reaction AlH(CH3)2* → Al(CH3)2* + H* on Al-terminated θ-CuAl2(001) precovered with 2.2 dmap per nm², 1.83 nm² cell, dmap: 1-dimethylamino-2-propoxide by optB88-vdW//rev-vdW-DF2 (remark: the same calculation in rev-vdW-DF2 missed its lab check on clean surfaces' barriers; the surface itself rearranges) => reverse activation barrier from the separately adsorbed products 0.47 eV, apparent activation barrier, referenced to the gas-phase reactant -0.94 eV
ALD surface step SiH₄* + F* → SiH₃* + HF* on Rh(111) with 11.9 nm⁻² of preadsorbed F, in-plane cell area 1.01 nm² by optB88-vdW//rev-vdW-DF2 (remark: the same calculation in rev-vdW-DF2 missed its lab check on clean surfaces' barriers; an adsorbed state may be short-lived; a lower path, on which other bonds change too, may exist) => reverse activation barrier from the separately adsorbed products 2.64 eV
the reaction HCOOH* → CHOH* + O* on Ru(10-15) precovered with 1.8 PhEt per nm², 1.69 nm² cell, PhEt: ethylbenzene by RPBE//rev-vdW-DF2 => reverse activation barrier from the separately adsorbed products 1.72 eV
adsorbed Si₃H₈ → adsorbed SiH₃SiH₂SiH₂ + adsorbed H on Ni/Si-terminated NiSi(111) bearing 1.9 acac ligands per nm², 1.54 nm² cell, acac: acetylacetonate by rev-vdW-DF2 (remark: this method missed its lab check on clean surfaces' barriers) => reverse activation barrier from the separately adsorbed products 1.46 eV, apparent activation barrier, referenced to the gas-phase reactant -0.20 eV
the reaction SiH3CH3* → CH3* + SiH3* on Si-terminated CoSi2(111) precovered with 5.4 Co per nm², 1.12 nm² cell by optB88-vdW//rev-vdW-DF2 (remark: the same calculation in rev-vdW-DF2 missed its lab check on clean surfaces' barriers; the program warned about an electronic state; only an estimate, as no saddle converged) => reverse activation barrier from the separately adsorbed products 1.13 eV
the reaction Si3H8* + F* → SiH3SiH2SiH2* + HF* on Si-terminated tetragonal WSi2(112) precovered with 14.5 F per nm², 1.24 nm² cell by RPBE//rev-vdW-DF2 (remark: the surface itself rearranges; the layer rearranges into a lower form than its reference; the layer rearranges into a higher form than its reference, and a lower one may exist; the layer has a lower arrangement that the search missed; may include a further rebuilding of the surface) => reverse activation barrier from the separately adsorbed products 1.97 eV
SiH₃CH₃* → SiH₂CH₃* + H* on Ru/Si-terminated CsCl-type RuSi(110) with 7.2 Cl/nm² preadsorbed, in-plane cell area 0.97 nm² by RPBE//rev-vdW-DF2 (remark: the surface itself rearranges; the layer rearranges into a higher form than its reference, and a lower one may exist) => reverse activation barrier from the separately adsorbed products 0.36 eV, apparent activation barrier, referenced to the gas-phase reactant 0.72 eV, transition-state destabilisation relative to the clean surface, both energies referenced to the gas (positive = less stable) 1.20 eV
loss of SiH₃ from adsorbed Si₃H₈, giving SiH₃SiH₂* and SiH₃*, on Si-terminated TaSi₂(101̄2) already carrying 3.9 N(CH₃)₂ per nm², in-plane cell area 1.53 nm² by RPBE//rev-vdW-DF2 (remark: the surface itself rearranges; an adsorbed state may be short-lived; the layer rearranges into a higher form than its reference, and a lower one may exist; only an estimate, as no saddle converged) => reverse activation barrier from the separately adsorbed products 2.19 eV
reaction Co(iPr-dad)2* → Co(iPr-dad)* + iPr-dad* on Co/Si-terminated CoSi(100) precovered with 15.4 Si per nm², 1.56 nm² cell, iPr-dad: 1,4-diisopropyl-1,4-diazabutadiene by optB88-vdW//rev-vdW-DF2 (remark: the same calculation in rev-vdW-DF2 missed its lab check on clean surfaces' barriers; the surface itself rearranges; the layer rearranges into a higher form than its reference, and a lower one may exist; an adsorbed state may be short-lived; the barrier may be far too high, as the path may not begin at the reactant's lowest pose; the layer is metastable; only an estimate, as no saddle converged) => reverse activation barrier from the separately adsorbed products 3.02 eV
the reaction SiH3CH3* → CH3* + SiH3* on Si-terminated NbSi2(10-12) precovered with 6.5 Br per nm², 1.53 nm² cell by r2SCAN+rVV10//rev-vdW-DF2 (remark: the same calculation in rev-vdW-DF2 missed its lab check on clean surfaces' barriers; the surface itself rearranges; the layer rearranges into a higher form than its reference, and a lower one may exist) => reverse activation barrier from the separately adsorbed products 1.58 eV, apparent activation barrier, referenced to the gas-phase reactant 1.55 eV
the reaction SiCl4* → SiCl3* + Cl* on Si-terminated PtSi(011) (axes b < a < c) precovered with 5.1 Cl per nm², 1.58 nm² cell by RPBE//rev-vdW-DF2 (remark: the surface itself rearranges; the layer rearranges into a higher form than its reference, and a lower one may exist; the barrier may be too high, as the path starts above the reactants' lowest state) => reverse activation barrier from the separately adsorbed products 0.64 eV
dissociation of adsorbed HCHO into adsorbed HCO and H on Cl-precovered Ir(111) (7.8 Cl atoms per nm²), in-plane cell area 1.03 nm² by r2SCAN+rVV10//rev-vdW-DF2 (remark: the same calculation in rev-vdW-DF2 missed its lab check on clean surfaces' barriers; the layer rearranges into a higher form than its reference, and a lower one may exist; the search may have missed a lower arrangement of the layer) => reverse activation barrier from the separately adsorbed products 0.59 eV
reaction SiH4* + F* → SiH3* + HF* on Si-terminated IrSi(011) (axes b < a < c) precovered with 5.1 F per nm², in-plane cell area 1.57 nm² by RPBE//rev-vdW-DF2 (remark: the barrier may be too high, as the path starts above the reactants' lowest state; DFT didn't follow the whole path) => reverse activation barrier from the separately adsorbed products 2.39 eV
reaction H2O* + O* → 2 OH* on Al/Rh-terminated RhAl(110) precovered with 6.9 Al(CH3) per nm², in-plane cell area 1.01 nm² by optB88-vdW//rev-vdW-DF2 (remark: the same calculation in rev-vdW-DF2 missed its lab check on clean surfaces' barriers; the surface itself rearranges; the layer rearranges into a higher form than its reference, and a lower one may exist; an adsorbed state may be short-lived) => reverse activation barrier from the separately adsorbed products 1.27 eV
reaction AlH(CH3)2* → AlH(CH3)* + CH3* on Al/Ni-terminated NiAl(110) precovered with 3.0 (EtCp) per nm², in-plane cell area 1.64 nm² by RPBE//rev-vdW-DF2 (remark: an adsorbed state may be short-lived; the saddle has no imaginary mode on a rigid slab) => reverse activation barrier from the separately adsorbed products 0.76 eV
elementary step SiCl₂* → SiCl* + Cl* on the Si-terminated (110) surface of Mo₃Si at a preadsorbed Si coverage of 14.8 nm⁻², in-plane cell area 1.35 nm² by rev-vdW-DF2 (remark: this method missed its lab check on clean surfaces' barriers; the surface itself rearranges; the layer rearranges into a higher form than its reference, and a lower one may exist; the layer has a lower arrangement that the search missed) => reverse activation barrier from the separately adsorbed products 0.45 eV
reaction Si2H6* → 2 SiH3* on Ni-terminated δ-Ni2Si(100) (axes b < a < c) precovered with 5.7 CO per nm², in-plane cell area 1.05 nm² by r2SCAN+rVV10//rev-vdW-DF2 (remark: the same calculation in rev-vdW-DF2 missed its lab check on clean surfaces' barriers; the layer rearranges into a higher form than its reference, and a lower one may exist) => reverse activation barrier from the separately adsorbed products 1.29 eV, apparent activation barrier, referenced to the gas-phase reactant -1.47 eV, transition-state destabilisation relative to the clean surface, both energies referenced to the gas (positive = less stable) 1.02 eV